Calculated properties

crystal	symmetry	case	method	ionization energy [eV]
CdIn$_2$SiAs$_4$	I$\bar{4}$2m, tetragonal	(102) surface plane, As termination above CdIn$_2$SiAs$_2$, from the bulk band edges	DFT-HSE06	5.38